Simulation summary

Calculations on a neutral Ni-site vacancy (V(Ni)) in Al2NiPd3Zr2 (P3m1) (32-atom cell, μi = μi(pure element)) with DFT (PBEsol) yield an E_f of 2.08 eV.

Calculations on neutral Pt on the As site (Pt(As)) (5-fold site) in AuPtBaAs2 (P4/nmm) (30-atom cell, μi = μi(pure element)) with PET-OMat-S (machine-learned potential) yield an E_f of 0.86 eV.

Calculations on a neutral Al vacancy (site 2 of 2) in Ga2Al3As5 (C2) (40-atom cell, from the pure elements) with DFT (PBEsol) (remark: doubtful) yield an E_f of 3.90 eV.

Calculations on a neutral Ga-site vacancy (V(Ga)) (site 3 of 3) in Ga4Zn3Sr2Si (P-4m2) (30-atom cell, μi = μi(pure element)) with r2SCAN meta-GGA yield an E_f of 1.12 eV.

Calculations on a neutral native Sc interstitial (Sc(i)) in Sc5CSe4 (I4/m) (30-atom cell, μi = μi(pure element)) with r2SCAN meta-GGA yield an E_f of 3.81 eV.

With PET-MAD-S 1.6 (machine-learned potential), we obtain for a neutral Pt-site vacancy (V(Pt)) in PtRhCa6 (P-31c) (32-atom cell, μi = μi(pure element)) an E_f of 2.15 eV.

With optB88-vdW, we obtain for neutral In on the Te site (In(Te)) (3-fold site) in InZr4Te8 (R-3m) (26-atom cell, μi = μi(pure element)) (remark: doubtful: it includes the strain energy of another functional's geometry) an E_f of 2.54 eV.

Calculations on a neutral Pt vacancy in Sc2Pt2In (P4/mbm) (30-atom cell, from the pure elements) with DFT (PBEsol) yield an E_f of 2.00 eV.

Calculations on neutral Al on the Ga site (Al(Ga)) in Al5GaAs5Sb (P3m1) (48-atom cell, μi = μi(pure element)) with MACE-MPA-0 (machine-learned potential) yield an E_f of -0.21 eV.

Calculations on a neutral Ag-on-As antisite (4-fold site) in Ba2Ag4BiAs3 (P-4m2) (30-atom cell, from the pure elements) with r²SCAN+SOC (remark: doubtful: it includes the strain energy of another functional's geometry) yield an E_f of 0.17 eV.

Calculations on a neutral S-site vacancy (V(S)) (site 2 of 7) in ReMo3S7Te (Pm) (24-atom cell, μi = μi(pure element)) with r²SCAN+rVV10 yield an E_f of 3.58 eV.

Calculations on a neutral Ni-on-Rh antisite in NiRh2Al3 (P-3m1) (36-atom cell, from the pure elements) with r2SCAN meta-GGA yield an E_f of 0.86 eV.

Calculations on neutral Sb on the In site (Sb(In)) (next to 3 As and 1 Sb) in Al3In3As4Sb2 (Cm) (36-atom cell, μi = μi(pure element)) with revTPSS (remark: doubtful: it includes the strain energy of another functional's geometry) yield an E_f of 1.48 eV.

With r²SCAN+D3(BJ)-ATM, we obtain for a neutral As vacancy (site 3 of 3) in InGa5As3Sb3 (Pmm2) (24-atom cell, from the pure elements) an E_f of 3.36 eV.

Calculations on a neutral Cd vacancy in LiCdBO3 (P-6) (36-atom cell, from the pure elements) with PBEsol+D3 (remark: doubtful: it includes the strain energy of another functional's geometry) yield an E_f of 5.22 eV.

Calculations on a neutral As-site vacancy (V(As)) (site 1 of 4) in ordered Ga0.125Al0.875As0.5Sb0.5 (R3m) (48-atom cell, μi = μi(pure element)) with HSE06 hybrid DFT (remark: doubtful: it includes the strain energy of another functional's geometry) yield an E_f of 4.63 eV.

Calculations on neutral Se on the Te site (Se(Te)) (site 1 of 2) in ordered Sc3SiTe1.5Se0.5 (P-1) (36-atom cell, μi = μi(pure element)) with HSE06 hybrid DFT (remark: doubtful: it includes the strain energy of another functional's geometry) yield an E_f of -0.80 eV.

Calculations on a neutral O-site vacancy (v(O)) in VTa2O6 (P-31m) (27-atom cell, μi = μi(pure element)) with HSE06 hybrid DFT (remark: doubtful: it includes the strain energy of another functional's geometry) yield an E_f of 6.31 eV.

Calculations on a neutral K-site vacancy (V(K)) in CuAgK2F6 (I4/mmm) (30-atom cell, μi = μi(pure element)) with HSE06 hybrid DFT (remark: doubtful: it includes the strain energy of another functional's geometry) yield an E_f of 4.20 eV.

With LAK, we obtain for a neutral B-site vacancy (V(B)) in Be4B (P4/nmm) (B-rich case, periodic cell with 40 atoms) (remark: doubtful: it includes the strain energy of another functional's geometry) an E_f of 2.32 eV.

With DFT (PBEsol), we obtain for a neutral Zn-on-Ga antisite in Hf6ZnGa2 (P-62m) (27-atom cell, from the pure elements) an E_f of 0.89 eV.

With SOGGA, we obtain for a neutral S-site vacancy (V(S)) (next to 3 Sn) in Sn3TaS4Se4 (P2/m) (24-atom cell, μi = μi(pure element)) (remark: doubtful: it includes the strain energy of another functional's geometry) an E_f of 1.69 eV.

Calculations on a neutral N-site vacancy (V(N)) in Ti4SbN2S (P-6m2) (32-atom cell, μi = μi(pure element)) with vdW-DF3-opt1 (remark: doubtful: it includes the strain energy of another functional's geometry) yield an E_f of 4.53 eV.

With r2SCAN meta-GGA, we obtain for a neutral I-site vacancy (V(I)) in Ac3O4I (P4/mmm) (32-atom cell, μi = μi(pure element)) an E_f of 4.13 eV.